First-principles data

La2Rh3Ga (R-3m) by r2SCAN -> net magnetic moment μ 0.00 μB/atom
RbPt$_2$ (Fd-3m) by PBE -> net magnetic moment μ 0.00 μB/atom
PbVO$_3$Cl (Pca2$_1$) by r2SCAN+rVV10 -> net magnetic moment μ 0.00 μB/atom
HfTiN2 (I41/amd) by r2SCAN -> net magnetic moment μ 0.00 μB/atom
In$_4$Si$_3$O$_8$ (C2) by r2SCAN -> net magnetic moment μ 0.00 μB/atom
α-disodium molybdate by r2SCAN -> net magnetic moment μ 0.00 μB/atom
iridium ditelluride (P-1) by r2SCAN -> net magnetic moment μ 0.00 μB/atom
Ca$_7$Ag$_4$Si$_4$ (P-43m) by r2SCAN -> net magnetic moment μ 0.00 μB/atom